Relaxed structures from a DFT study of In on Si's site near the interface of amorphous SiO2 on amorphous InGaZnO4 (model 2)

They can include metastable forms and reference structures, such as a clean host or a free molecule. Learned potentials proposed many of the starting structures, and made any amorphous part.

A periodic cell (Ga20In21O150Si34Zn20, charge +1), relaxed in r2SCAN:
245
Lattice="11 0 0 0 11 0 0 0 26.7144" pbc="T T T"
O 4.768 3.239 -0.001
In 8.411 5.776 0.051
In 0.002 9.077 0.086
Zn 9.033 1.218 0.235
O 6.988 1.486 0.171
O 3.543 9.077 0.215
Zn 10.753 3.565 0.629
O 7.26 3.975 0.551
O 6.743 6.925 0.742
O 6.796 9.501 0.93
Zn 5.892 0.188 0.953
O 9.739 10.607 1.045
Ga 2.569 10.533 1.174
Zn 2.661 7.591 1.267
O 9.75 7.884 1.339
Zn 2.381 2.558 1.723
O 3.955 6.255 1.684
O 4.252 0.089 1.834
O 9.566 2.444 1.819
O 1.438 9.209 1.865
O 1.051 4.084 2.037
O 9.106 5.358 2.077
O 1.645 0.87 2.249
In 8.463 9.247 2.292
Zn 10.712 6.593 2.35
Zn 10.562 0.755 2.484
In 7.894 3.451 2.583
In 5.732 6.654 2.566
O 1.498 6.855 2.934
O 3.538 3.322 2.991
In 2.831 5.245 3.171
O 6.619 2.019 3.403
O 7.47 7.643 3.457
Ga 4.592 10.261 3.481
O 6.761 5.074 3.622
O 8.973 10.852 3.557
Ga 1.621 8.602 3.67
O 3.534 8.771 3.721
In 0.054 3.613 3.787
Ga 8.504 5.995 3.821
O 6.4 10.191 3.773
Zn 4.818 2.383 4.028
Zn 1.924 0.867 4.337
O 0.128 1.632 4.266
O 9.144 4.073 4.397
O 4.438 6.247 4.398
O 10.078 6.746 4.419
O 3.883 0.611 4.533
Ga 7.348 0.685 4.47
O 0.889 10.026 4.654
O 1.534 4.656 5.063
Zn 6.909 8.657 5.125
Zn 10.07 0.017 5.188
Ga 5.732 5.136 5.304
Ga 3.722 7.701 5.438
O 1.792 7.78 5.541
O 4.573 3.632 5.611
O 8.668 1.315 5.685
O 5.052 8.99 5.953
O 8.382 9.546 6.049
Ga 2.756 3.633 6.107
In 0.233 6.325 6.127
O 6.642 6.726 6.105
O 6.219 0.949 6.226
O 2.294 1.825 6.207
In 9.042 3.27 6.412
O 7.044 4.217 6.373
In 4.364 0.007 6.525
Ga 1.095 9.465 6.487
O 10.979 10.971 6.941
O 3.967 6.652 7.008
O 9.537 5.318 7.097
Zn 6.13 2.702 7.229
Zn 7.882 0.401 7.334
Ga 7.731 5.793 7.3
O 2.701 9.88 7.257
Ga 0.871 1.502 7.397
O 10.867 3.029 7.439
O 10.87 8.311 7.443
Zn 5.559 7.711 7.487
Ga 9.047 8.822 7.575
O 2.779 4.096 7.877
O 8.002 2.289 8.115
O 1.056 6.079 8.172
Ga 2.954 5.949 8.345
O 8.181 7.395 8.347
O 4.422 0.612 8.569
Zn 0.075 4.463 8.748
Zn 3.353 2.497 8.841
O 8.361 10.117 8.757
O 1.688 1.434 9.048
O 5.363 3.059 8.958
O 7.168 5.225 9.03
O 5.405 8.751 9.009
Ga 0.649 7.801 9.228
In 3.519 9.698 9.179
O 2.559 7.732 9.529
Ga 8.593 2.67 9.806
O 4.136 5.734 9.786
Ga 8.698 6.136 9.798
Ga 5.631 4.643 9.885
O 0.487 9.561 10.019
Zn 9.803 10.544 10.031
O 9.969 1.481 10.098
O 9.47 4.354 10.138
O 10.307 7.043 10.213
In 6.993 8.884 10.303
In 5.26 1.301 10.43
Ga 0.696 1.96 10.49
O 1.038 3.801 10.744
O 3.685 2.633 10.813
O 7.324 2.089 11.049
Ga 3.677 7.054 11.123
O 3.47 10.585 11.051
O 7.859 7.068 11.16
O 6.065 10.572 11.28
O 8.701 9.688 11.492
Ga 2.725 3.917 11.627
O 5.861 4.709 11.707
In 1.544 10.088 11.738
O 5.293 7.841 11.815
Zn 10.558 4.606 11.898
O 0.909 1.083 12.067
O 2.969 5.67 12.227
In 9.637 7.909 12.24
O 2.693 8.245 12.261
In 7.575 0.323 12.451
Zn 6.868 3.336 12.601
O 10.807 6.265 12.771
In 6.664 6.363 12.756
In 4.367 9.602 12.755
Zn 1.458 7.043 13.22
O 0.297 9.013 13.289
O 6.152 1.79 13.428
O 2.558 3.403 13.383
O 8.05 4.653 13.418
O 10.291 3.346 13.488
O 8.964 0.629 13.819
O 8.157 7.524 13.792
O 2.418 10.464 13.779
In 0.95 2.056 13.886
O 5.616 10.443 14.139
In 3.428 5.052 14.278
O 5.24 6.222 14.364
Si 9.13 3.995 14.465
Si 1.121 9.824 14.481
Si 5.591 0.959 14.718
O 0.153 0.051 14.967
O 4.127 1.505 15.15
O 2.156 6.495 15.098
Si 9.508 10.913 15.129
Si 8.162 8.035 15.335
O 9.013 9.401 15.319
O 8.276 2.952 15.367
O 9.837 4.958 15.542
O 3.994 8.239 15.585
O 1.665 2.499 15.707
Si 5.274 7.247 15.666
O 6.585 8.151 15.728
O 1.408 8.895 15.753
O 6.56 1.121 16.013
Si 3.192 2.396 16.108
O 3.943 3.953 16.123
Si 2.503 7.761 16.096
O 9.148 0.72 16.466
Si 7.958 1.808 16.467
O 8.794 7.096 16.453
Si 9.524 5.733 16.938
O 5.071 6.235 16.909
Si 4.711 4.741 17.398
O 3.241 1.901 17.623
O 2.561 7.582 17.678
O 6.039 3.97 17.794
O 10.842 6.027 17.762
O 8.469 4.954 17.919
O 7.959 2.36 17.978
O 0.819 0.803 18.397
Si 7.496 3.812 18.502
O 3.704 4.785 18.627
Si 2.128 1.738 18.781
O 1.551 3.144 19.296
Si 2.63 7.981 19.264
O 9.852 9.92 19.262
O 3.167 9.487 19.518
Si 10.908 0.131 19.575
In 10.787 6.366 19.761
O 3.021 1.056 19.946
O 3.705 7.013 19.979
O 1.244 7.75 19.999
O 7.422 3.842 20.116
Si 3.861 5.428 20.119
O 10.015 1.255 20.374
O 9.412 7.607 20.538
Si 9.213 9.171 20.604
O 1.022 10.555 20.613
Si 2.63 10.615 20.553
O 5.347 5.257 20.659
Si 1.42 3.815 20.768
O 0.115 4.716 20.868
O 7.621 9.388 20.941
O 2.768 4.701 21.043
Si 6.548 4.457 21.344
Si 9.459 0.738 21.82
O 9.815 10.121 21.847
O 1.404 2.604 21.86
O 7.838 0.766 22.027
O 3.172 10.53 22.053
O 7.398 5.482 22.232
O 5.867 3.305 22.262
Si 7.252 10.244 22.283
O 5.668 10.098 22.431
O 10.165 1.619 22.967
Si 4.358 10.729 23.102
Si 0.636 2.244 23.213
O 9.633 5.016 23.438
O 8.82 7.452 23.399
O 4.746 1.244 23.487
Si 8.282 5.917 23.509
Si 5.28 2.746 23.638
O 7.871 9.822 23.738
O 1.459 1.194 24.145
O 0.598 3.535 24.183
O 3.963 3.534 24.236
O 0.945 6.071 24.312
Si 8.878 8.73 24.387
Si 10.826 4.907 24.483
O 3.886 10 24.465
O 6.452 2.887 24.772
O 7.544 5.676 24.907
O 3.212 7.409 24.863
O 10.314 9.242 24.872
Si 2.043 6.436 25.433
Si 4.005 8.715 25.418
O 5.585 8.366 25.482
Si 1.232 1.3 25.738
Si 3.465 3.61 25.766
O 8.179 8.237 25.806
O 10.263 4.909 26.04
O 2.721 5.024 26.002
O 10.805 1.884 26.233
O 2.402 2.416 26.323
Si 6.365 2.949 26.386
O 1.527 10.848 26.379
O 1.284 7.215 26.636
Si 6.757 8.277 26.554

A periodic cell (Ga20In21O150Si34Zn20, net moment 1 μB), relaxed in r2SCAN:
245
Lattice="11 0 0 0 11 0 0 0 26.7144" pbc="T T T"
In 8.411 5.778 0.059
In 10.982 9.067 0.078
Zn 9.021 1.206 0.236
O 6.973 1.48 0.164
O 3.527 9.078 0.203
Zn 10.744 3.554 0.627
O 7.249 3.971 0.551
O 6.735 6.921 0.738
O 6.781 9.494 0.926
Zn 5.879 0.181 0.951
O 9.716 10.589 1.027
Ga 2.548 10.528 1.167
Zn 2.652 7.582 1.256
O 9.732 7.856 1.321
Zn 2.379 2.558 1.725
O 3.952 6.252 1.681
O 4.237 0.082 1.824
O 9.554 2.435 1.809
O 1.418 9.201 1.855
O 1.039 4.082 2.032
O 9.093 5.344 2.081
O 1.636 0.871 2.227
Zn 10.704 6.581 2.347
In 8.463 9.242 2.279
Zn 10.575 0.755 2.458
In 7.891 3.445 2.584
In 5.724 6.653 2.564
O 1.485 6.843 2.94
O 3.535 3.329 2.989
In 2.827 5.247 3.171
O 6.612 2.014 3.397
O 7.464 7.642 3.452
Ga 4.574 10.262 3.473
O 6.752 5.071 3.623
O 8.954 10.846 3.556
Ga 1.603 8.594 3.657
O 3.514 8.774 3.719
In 0.052 3.611 3.787
Ga 8.494 5.991 3.821
O 6.38 10.184 3.761
Zn 4.814 2.389 4.027
Zn 1.917 0.862 4.314
O 0.132 1.642 4.278
O 9.139 4.068 4.399
O 4.431 6.253 4.397
O 10.064 6.744 4.421
O 3.874 0.616 4.52
Ga 7.337 0.671 4.46
O 0.869 10.02 4.641
O 1.528 4.65 5.07
Zn 6.89 8.659 5.117
Zn 10.081 0.051 5.158
Ga 5.722 5.135 5.305
Ga 3.707 7.707 5.436
O 1.777 7.781 5.538
O 4.563 3.636 5.61
O 8.658 1.31 5.673
O 5.035 8.997 5.952
Ga 2.75 3.626 6.115
In 0.226 6.319 6.122
O 6.63 6.72 6.103
O 8.34 9.55 6.062
O 6.209 0.947 6.218
O 2.318 1.812 6.235
In 9.043 3.263 6.412
O 7.04 4.21 6.369
In 4.335 0.026 6.516
Ga 1.077 9.464 6.476
O 10.964 10.972 6.926
O 3.955 6.658 7.004
O 9.53 5.312 7.097
Zn 6.131 2.696 7.234
O 2.681 9.878 7.25
Zn 7.867 0.384 7.32
Ga 7.722 5.785 7.295
Ga 0.873 1.491 7.397
O 10.873 3.023 7.435
O 10.853 8.31 7.436
Zn 5.552 7.714 7.48
Ga 9.029 8.817 7.569
O 2.772 4.102 7.883
O 8.016 2.273 8.104
O 1.047 6.081 8.168
Ga 2.947 5.95 8.342
O 8.165 7.389 8.339
O 4.415 0.599 8.562
Zn 0.078 4.457 8.744
Zn 3.332 2.493 8.842
O 8.351 10.109 8.762
O 5.369 3.046 8.962
O 7.166 5.214 9.026
O 5.393 8.735 9.014
O 1.67 1.411 9.056
Ga 0.636 7.797 9.219
In 3.512 9.695 9.168
O 2.549 7.729 9.527
Ga 8.59 2.668 9.796
O 4.139 5.738 9.779
Ga 8.692 6.132 9.789
Ga 5.624 4.631 9.878
O 0.479 9.556 10.013
Zn 9.797 10.538 10.025
O 9.957 1.475 10.115
O 9.467 4.35 10.132
O 10.295 7.042 10.203
In 6.989 8.884 10.296
In 5.253 1.309 10.413
Ga 0.687 1.954 10.493
O 1.029 3.796 10.744
O 3.67 2.62 10.818
O 7.325 2.092 11.047
O 3.459 10.575 11.044
Ga 3.67 7.053 11.117
O 7.849 7.063 11.151
O 6.059 10.578 11.271
O 8.695 9.681 11.491
Ga 2.718 3.906 11.627
O 5.855 4.705 11.703
In 1.536 10.083 11.732
O 5.284 7.84 11.815
Zn 10.556 4.618 11.894
O 0.902 1.078 12.072
O 2.966 5.664 12.217
In 9.632 7.893 12.231
O 2.683 8.239 12.262
In 7.579 0.328 12.429
Zn 6.862 3.334 12.597
In 6.654 6.362 12.747
In 4.358 9.602 12.744
O 10.784 6.258 12.797
Zn 1.442 7.033 13.205
O 0.283 9.02 13.281
O 6.154 1.784 13.425
O 2.536 3.41 13.388
O 8.035 4.653 13.43
O 10.273 3.335 13.482
O 8.945 0.609 13.826
O 8.135 7.533 13.783
O 2.409 10.462 13.779
In 0.936 2.058 13.887
O 5.595 10.437 14.139
In 3.417 5.055 14.27
O 5.232 6.222 14.362
Si 9.12 3.989 14.465
Si 1.11 9.821 14.475
Si 5.582 0.955 14.71
O 0.141 0.045 14.971
O 4.122 1.511 15.139
O 2.147 6.489 15.099
Si 9.497 10.899 15.134
Si 8.148 8.026 15.331
O 9.011 9.385 15.337
O 8.264 2.943 15.365
O 9.838 4.934 15.551
O 3.981 8.238 15.581
O 1.654 2.484 15.71
Si 5.262 7.248 15.661
O 6.572 8.154 15.728
O 1.395 8.888 15.746
O 6.547 1.113 16.011
Si 3.184 2.394 16.102
O 3.932 3.953 16.119
Si 2.49 7.756 16.091
O 8.763 7.065 16.437
O 9.134 0.711 16.468
Si 7.945 1.799 16.464
Si 9.523 5.723 16.938
O 5.058 6.236 16.904
Si 4.703 4.741 17.392
O 3.244 1.896 17.616
O 2.552 7.583 17.673
O 6.036 3.976 17.784
O 10.834 6.041 17.757
O 8.473 4.939 17.926
O 7.941 2.35 17.976
O 0.823 0.793 18.392
Si 7.488 3.806 18.499
O 3.701 4.779 18.624
Si 2.129 1.733 18.774
O 1.551 3.138 19.285
Si 2.626 7.975 19.261
O 9.857 9.909 19.253
O 3.16 9.485 19.513
Si 10.907 0.122 19.571
In 10.776 6.369 19.761
O 3.027 1.052 19.937
O 3.717 7.014 19.962
O 1.245 7.742 19.997
O 7.405 3.834 20.113
Si 3.851 5.428 20.114
O 10.011 1.25 20.361
O 9.393 7.598 20.531
Si 2.626 10.615 20.547
Si 9.205 9.161 20.591
O 1.021 10.559 20.615
O 5.33 5.244 20.668
Si 1.401 3.817 20.754
O 0.089 4.701 20.844
O 7.612 9.393 20.924
O 2.745 4.713 21.03
Si 6.534 4.444 21.346
Si 9.454 0.734 21.807
O 1.399 2.606 21.85
O 9.806 10.116 21.834
O 7.834 0.769 22.018
O 3.172 10.532 22.045
O 7.38 5.464 22.243
O 5.857 3.285 22.257
Si 7.252 10.243 22.267
O 5.667 10.101 22.42
O 10.161 1.614 22.955
Si 4.356 10.722 23.096
Si 0.631 2.242 23.201
O 9.622 5.011 23.435
O 8.799 7.445 23.391
O 4.741 1.234 23.499
Si 8.269 5.91 23.515
Si 5.274 2.737 23.639
O 7.867 9.821 23.724
O 1.452 1.192 24.133
O 0.588 3.53 24.174
O 3.956 3.528 24.229
O 0.936 6.062 24.304
Si 8.868 8.725 24.376
O 3.877 9.984 24.449
Si 10.815 4.9 24.479
O 6.445 2.887 24.77
O 7.541 5.671 24.917
O 3.202 7.4 24.856
O 10.308 9.224 24.858
Si 2.033 6.428 25.426
Si 3.992 8.707 25.414
O 5.572 8.355 25.477
Si 1.221 1.293 25.728
Si 3.454 3.601 25.759
O 8.165 8.242 25.796
O 10.258 4.901 26.037
O 2.712 5.017 25.993
O 10.794 1.876 26.222
O 2.392 2.408 26.311
Si 6.357 2.946 26.385
O 1.514 10.839 26.362
Si 6.746 8.272 26.549
O 1.273 7.204 26.629
O 4.757 3.233 26.706

A periodic cell (Ga20In21O150Si34Zn20, net moment 1 μB), relaxed in r2SCAN:
245
Lattice="11 0 0 0 11 0 0 0 26.7144" pbc="T T T"
O 6.967 1.483 0.145
In 8.406 5.779 0.053
In 10.978 9.075 0.085
Zn 9.015 1.212 0.231
O 3.524 9.078 0.211
O 7.249 3.97 0.542
Zn 10.739 3.562 0.626
O 6.732 6.921 0.742
Zn 5.875 0.185 0.935
O 6.772 9.495 0.926
O 9.708 10.597 1.029
Ga 2.548 10.531 1.173
Zn 2.645 7.581 1.255
O 9.731 7.867 1.331
Zn 2.378 2.563 1.722
O 3.949 6.254 1.683
O 4.239 0.088 1.823
O 9.55 2.439 1.807
O 1.416 9.206 1.859
O 1.037 4.087 2.031
O 9.09 5.349 2.077
O 1.637 0.877 2.232
Zn 10.702 6.587 2.349
In 8.456 9.25 2.281
Zn 10.573 0.762 2.455
In 7.888 3.45 2.579
In 5.721 6.657 2.567
O 1.484 6.847 2.941
O 3.533 3.331 2.99
In 2.826 5.25 3.173
O 6.613 2.017 3.397
O 7.462 7.644 3.454
Ga 4.578 10.265 3.47
O 6.751 5.073 3.622
O 8.954 10.85 3.56
Ga 1.605 8.597 3.659
O 3.516 8.778 3.721
In 0.051 3.615 3.787
Ga 8.493 5.993 3.819
O 6.383 10.185 3.763
Zn 4.814 2.392 4.024
Zn 1.919 0.867 4.313
O 0.132 1.647 4.279
O 9.137 4.07 4.397
O 4.431 6.256 4.399
O 10.063 6.744 4.422
O 3.877 0.618 4.52
Ga 7.338 0.674 4.46
O 0.871 10.024 4.643
O 1.529 4.652 5.071
Zn 6.892 8.66 5.12
Zn 10.086 0.056 5.157
Ga 5.723 5.136 5.305
Ga 3.709 7.71 5.438
O 1.779 7.784 5.538
O 4.565 3.638 5.609
O 8.662 1.311 5.675
O 5.038 8.997 5.955
Ga 2.752 3.629 6.115
In 0.228 6.321 6.122
O 6.632 6.719 6.105
O 8.339 9.552 6.071
O 6.214 0.948 6.217
O 2.32 1.815 6.232
In 9.046 3.265 6.411
O 7.042 4.21 6.368
In 4.339 0.026 6.515
Ga 1.079 9.466 6.478
O 10.966 10.974 6.927
O 3.957 6.66 7.005
O 9.533 5.313 7.096
Zn 6.136 2.695 7.233
Zn 7.873 0.381 7.323
Ga 7.724 5.785 7.296
O 2.685 9.879 7.25
Ga 0.876 1.493 7.396
O 10.876 3.025 7.434
O 10.856 8.312 7.438
Zn 5.555 7.713 7.483
Ga 9.032 8.816 7.575
O 2.775 4.102 7.883
O 8.018 2.272 8.104
O 1.051 6.082 8.166
Ga 2.951 5.952 8.343
O 8.169 7.387 8.341
O 4.423 0.595 8.561
Zn 0.083 4.458 8.744
Zn 3.339 2.494 8.841
O 8.356 10.108 8.77
O 5.37 3.044 8.959
O 7.171 5.21 9.027
O 5.399 8.732 9.02
O 1.678 1.412 9.051
Ga 0.643 7.797 9.22
In 3.518 9.692 9.168
O 2.554 7.727 9.527
Ga 8.594 2.665 9.796
O 4.146 5.739 9.777
Ga 8.698 6.13 9.789
Ga 5.628 4.628 9.877
O 0.486 9.554 10.019
Zn 9.803 10.536 10.033
O 9.962 1.473 10.111
O 9.473 4.348 10.13
O 10.3 7.041 10.201
In 6.996 8.882 10.303
In 5.255 1.299 10.417
Ga 0.693 1.952 10.489
O 1.037 3.793 10.742
O 3.677 2.619 10.817
O 7.326 2.087 11.044
O 3.473 10.575 11.044
Ga 3.682 7.049 11.119
O 7.859 7.062 11.153
O 6.069 10.573 11.281
O 8.704 9.678 11.501
Ga 2.725 3.904 11.627
O 5.855 4.702 11.7
In 1.549 10.08 11.735
O 5.297 7.835 11.821
Zn 10.564 4.618 11.89
O 0.909 1.073 12.066
O 2.976 5.661 12.218
In 9.644 7.891 12.234
O 2.699 8.239 12.26
In 7.59 0.329 12.437
Zn 6.856 3.327 12.594
In 6.668 6.354 12.748
In 4.372 9.599 12.749
O 10.803 6.258 12.789
Zn 1.457 7.035 13.21
O 0.303 9.01 13.292
O 6.154 1.778 13.428
O 2.542 3.405 13.386
O 8.043 4.649 13.403
O 10.284 3.346 13.481
O 8.982 0.648 13.804
O 8.161 7.512 13.79
O 2.424 10.463 13.775
In 0.936 2.056 13.878
O 5.606 10.431 14.151
In 3.426 5.048 14.271
O 5.253 6.195 14.363
Si 9.119 3.993 14.453
Si 1.13 9.819 14.48
Si 5.588 0.95 14.719
O 0.155 0.041 14.97
O 2.165 6.493 15.098
Si 9.51 10.924 15.116
O 4.129 1.507 15.152
O 8.252 2.949 15.343
Si 8.182 8.03 15.33
O 8.984 9.423 15.294
O 9.813 4.947 15.543
O 4.022 8.221 15.57
O 1.647 2.465 15.705
Si 5.292 7.217 15.665
O 6.61 8.108 15.748
O 1.435 8.896 15.754
O 6.559 1.113 16.015
Si 3.174 2.383 16.107
O 3.906 3.948 16.126
Si 2.528 7.758 16.088
O 8.881 7.134 16.442
O 9.151 0.735 16.453
Si 7.954 1.814 16.456
Si 9.502 5.721 16.941
O 5.085 6.204 16.906
Si 4.674 4.727 17.405
O 3.226 1.889 17.622
O 2.613 7.577 17.668
O 5.966 3.908 17.826
O 8.345 4.995 17.85
O 10.802 5.912 17.815
O 7.96 2.382 17.962
O 0.816 0.769 18.41
Si 7.45 3.82 18.486
O 3.658 4.818 18.623
Si 2.118 1.72 18.785
O 1.534 3.124 19.296
Si 2.588 7.987 19.255
O 9.854 9.883 19.276
O 3.156 9.482 19.536
Si 10.903 0.1 19.593
In 10.758 6.374 19.793
O 1.133 7.852 19.848
O 3.026 1.048 19.945
O 3.595 7.003 20.042
O 7.411 3.864 20.103
Si 3.832 5.427 20.128
O 9.991 1.226 20.37
O 9.342 7.569 20.549
O 5.339 5.287 20.627
Si 9.184 9.134 20.609
Si 2.62 10.615 20.566
O 1.016 10.572 20.652
Si 1.419 3.796 20.77
O 0.146 4.731 20.889
O 7.593 9.392 20.933
O 2.796 4.633 21.06
Si 6.527 4.477 21.328
Si 9.442 0.714 21.819
O 1.384 2.575 21.851
O 9.788 10.094 21.852
O 7.824 0.763 22.032
O 3.162 10.534 22.067
O 5.836 3.323 22.24
O 7.37 5.488 22.238
Si 7.238 10.24 22.278
O 5.654 10.098 22.43
O 10.152 1.593 22.967
Si 4.352 10.735 23.107
Si 0.62 2.228 23.206
O 9.612 5.012 23.43
O 8.806 7.451 23.4
O 4.744 1.252 23.481
Si 8.264 5.918 23.512
Si 5.266 2.759 23.622
O 7.849 9.818 23.738
O 1.449 1.189 24.143
O 0.577 3.526 24.165
O 3.946 3.539 24.223
O 0.93 6.062 24.3
Si 8.863 8.731 24.384
Si 10.808 4.899 24.471
O 3.886 10.011 24.474
O 6.439 2.905 24.754
O 3.186 7.42 24.849
O 7.533 5.678 24.913
O 10.3 9.238 24.867
Si 2.025 6.437 25.421
Si 3.988 8.717 25.419
O 5.564 8.348 25.481
Si 1.22 1.298 25.736
Si 3.45 3.612 25.754
O 8.162 8.24 25.803
O 10.252 4.902 26.03
O 2.711 5.029 25.989
O 10.792 1.881 26.226
O 2.389 2.419 26.312
Si 6.354 2.953 26.37
O 1.512 10.845 26.372
O 1.265 7.209 26.627
Si 6.739 8.271 26.551
O 4.755 3.241 26.697

A periodic cell (Ga20In21O150Si34Zn20, charge -1), relaxed in r2SCAN:
245
Lattice="11 0 0 0 11 0 0 0 26.7144" pbc="T T T"
In 8.443 5.813 0.083
In 10.989 9.065 0.06
Zn 9.044 1.197 0.239
O 6.994 1.495 0.16
O 3.534 9.067 0.202
Zn 10.756 3.55 0.632
O 7.269 3.99 0.554
O 6.746 6.94 0.747
O 6.788 9.512 0.921
Zn 5.904 0.213 0.983
O 9.743 10.575 0.999
Ga 2.554 10.523 1.162
Zn 2.658 7.575 1.258
O 9.73 7.83 1.29
Zn 2.389 2.549 1.74
O 3.962 6.251 1.688
O 4.244 0.079 1.817
O 9.563 2.433 1.812
O 1.427 9.19 1.849
O 1.051 4.079 2.037
O 9.108 5.344 2.095
O 1.64 0.863 2.209
In 8.484 9.247 2.261
Zn 10.711 6.592 2.359
Zn 10.573 0.734 2.463
In 7.899 3.448 2.586
In 5.732 6.663 2.574
O 1.494 6.839 2.948
O 3.564 3.335 2.973
In 2.839 5.242 3.18
O 6.613 2.004 3.367
O 7.474 7.646 3.453
Ga 4.574 10.267 3.474
O 8.942 10.823 3.544
O 6.758 5.073 3.629
Ga 1.626 8.594 3.657
O 3.534 8.764 3.712
In 0.053 3.606 3.788
Ga 8.5 5.994 3.832
O 6.373 10.19 3.767
Zn 4.826 2.386 4.033
Zn 1.917 0.841 4.3
O 0.15 1.643 4.274
Ga 7.368 0.671 4.436
O 9.146 4.083 4.405
O 4.439 6.256 4.405
O 10.068 6.757 4.43
O 3.868 0.623 4.51
O 0.914 10.018 4.638
O 1.536 4.641 5.075
Zn 6.891 8.677 5.111
Zn 10.082 0.083 5.161
Ga 5.728 5.137 5.313
Ga 3.717 7.709 5.447
O 1.791 7.773 5.546
O 4.564 3.642 5.602
O 8.636 1.347 5.655
O 5.034 9.002 5.96
Ga 2.757 3.617 6.126
In 0.239 6.323 6.121
O 6.646 6.726 6.106
O 8.319 9.566 6.088
O 6.181 0.956 6.228
O 2.346 1.801 6.27
In 9.041 3.251 6.415
O 7.039 4.216 6.385
In 4.317 0.049 6.517
Ga 1.082 9.475 6.474
O 10.975 10.963 6.945
O 3.972 6.659 7.017
O 9.543 5.308 7.111
Zn 6.146 2.686 7.246
Zn 7.864 0.389 7.292
Ga 7.73 5.787 7.302
O 2.69 9.87 7.259
Ga 0.881 1.48 7.41
O 10.886 3.019 7.428
O 10.859 8.309 7.437
Zn 5.568 7.728 7.479
Ga 9.039 8.829 7.573
O 2.784 4.106 7.889
O 8.036 2.272 8.119
O 1.056 6.085 8.173
Ga 2.957 5.949 8.348
O 8.182 7.395 8.344
O 4.416 0.597 8.579
Zn 0.049 4.473 8.713
O 8.359 10.118 8.773
Zn 3.331 2.495 8.853
O 5.378 3.049 8.972
O 7.171 5.228 9.038
O 5.405 8.723 9.032
O 1.669 1.412 9.075
Ga 0.646 7.801 9.219
In 3.528 9.695 9.172
O 2.557 7.732 9.537
Ga 8.597 2.675 9.801
O 4.142 5.738 9.793
Ga 8.699 6.145 9.794
Ga 5.63 4.632 9.882
O 0.486 9.556 10.025
Zn 9.815 10.552 10.018
O 9.477 4.361 10.135
O 9.96 1.485 10.15
O 10.307 7.046 10.211
In 7.016 8.908 10.287
In 5.263 1.317 10.412
Ga 0.695 1.965 10.509
O 3.678 2.62 10.836
O 1.041 3.8 10.773
O 7.333 2.106 11.06
Ga 3.676 7.056 11.126
O 3.473 10.57 11.054
O 7.861 7.082 11.157
O 6.076 10.587 11.28
O 8.716 9.695 11.5
Ga 2.732 3.906 11.643
O 5.864 4.715 11.709
In 1.549 10.087 11.738
O 5.288 7.841 11.833
Zn 10.572 4.634 11.893
O 0.915 1.08 12.086
O 2.976 5.667 12.232
In 9.647 7.905 12.234
O 2.69 8.241 12.272
In 7.605 0.347 12.425
Zn 6.863 3.343 12.606
In 6.665 6.374 12.749
O 10.792 6.268 12.809
In 4.373 9.606 12.751
Zn 1.452 7.039 13.218
O 0.297 9.027 13.296
O 6.171 1.787 13.439
O 2.551 3.417 13.408
O 8.042 4.664 13.431
O 10.283 3.353 13.492
O 8.971 0.638 13.824
O 8.153 7.538 13.792
O 2.428 10.467 13.787
In 0.943 2.071 13.891
O 5.601 10.439 14.157
In 3.431 5.066 14.28
O 5.255 6.216 14.373
Si 9.125 4.003 14.469
Si 1.129 9.828 14.485
Si 5.596 0.957 14.721
O 0.158 0.05 14.98
O 2.162 6.499 15.112
Si 9.513 10.921 15.132
O 4.137 1.519 15.151
Si 8.173 8.037 15.337
O 9.004 9.415 15.326
O 8.262 2.955 15.362
O 9.832 4.946 15.562
O 4.01 8.234 15.587
O 1.658 2.475 15.72
Si 5.287 7.239 15.674
O 6.6 8.14 15.749
O 1.424 8.9 15.757
O 6.562 1.116 16.022
Si 3.189 2.397 16.109
O 3.928 3.959 16.128
Si 2.516 7.765 16.105
O 8.834 7.109 16.444
O 9.153 0.735 16.466
Si 7.958 1.815 16.467
O 5.088 6.223 16.914
Si 9.524 5.731 16.954
Si 4.696 4.739 17.408
O 3.251 1.903 17.624
O 2.591 7.591 17.682
O 6.004 3.94 17.817
O 10.826 5.982 17.802
O 8.406 4.976 17.89
O 7.959 2.373 17.976
O 0.838 0.789 18.401
Si 7.476 3.819 18.502
O 3.684 4.802 18.629
Si 2.138 1.736 18.785
O 1.556 3.141 19.291
Si 2.623 7.986 19.28
O 9.874 9.905 19.253
O 3.177 9.495 19.534
Si 10.919 0.117 19.581
In 10.79 6.401 19.798
O 3.043 1.062 19.944
O 3.724 7.03 19.978
O 1.22 7.801 19.956
O 7.417 3.85 20.117
Si 3.847 5.447 20.123
O 10.015 1.247 20.36
O 9.352 7.587 20.523
Si 9.199 9.15 20.581
O 1.032 10.585 20.639
Si 2.636 10.626 20.56
O 5.33 5.239 20.666
Si 1.401 3.826 20.757
O 0.09 4.706 20.853
O 7.608 9.42 20.905
O 2.745 4.723 21.037
Si 6.533 4.444 21.351
Si 9.463 0.728 21.805
O 9.804 10.108 21.828
O 1.41 2.611 21.85
O 7.845 0.781 22.023
O 3.179 10.56 22.062
O 5.856 3.271 22.25
O 7.363 5.452 22.273
Si 7.259 10.255 22.257
O 5.673 10.115 22.413
O 10.179 1.6 22.955
Si 4.369 10.73 23.107
Si 0.643 2.24 23.2
O 9.623 5.015 23.443
O 8.785 7.445 23.387
O 4.765 1.232 23.534
Si 8.268 5.91 23.531
Si 5.291 2.741 23.646
O 7.871 9.826 23.714
O 1.473 1.199 24.133
O 0.588 3.528 24.17
O 3.973 3.535 24.231
O 0.946 6.057 24.301
Si 8.872 8.728 24.366
Si 10.82 4.899 24.482
O 3.89 9.979 24.451
O 6.468 2.91 24.768
O 3.21 7.397 24.847
O 10.321 9.206 24.836
O 7.56 5.68 24.944
Si 2.043 6.425 25.423
Si 4.001 8.701 25.415
O 5.579 8.347 25.476
Si 1.243 1.294 25.729
Si 3.472 3.603 25.763
O 8.168 8.262 25.792
O 10.272 4.901 26.042
O 2.726 5.017 25.992
O 10.817 1.879 26.223
O 2.414 2.408 26.31
O 1.537 10.834 26.346
Si 6.383 2.965 26.386
O 1.284 7.201 26.623
Si 6.752 8.287 26.551
O 4.78 3.243 26.703
